Simulation summary

Within GAM, a neutral Au antisite on the Ag site (AuAg) in Ag2Au5 [P-1] (cell size N_atoms = 28) is found to have an average DOS within approximately ±0.4 eV of the Fermi level of 0.266 states/eV per atom.
Within SCAN+rVV10, the (100) CrTa4 surface [I4/m] (film 3.6 angstroms in thickness) is found to have a net magnetic moment μ of 0.76 μB/atom.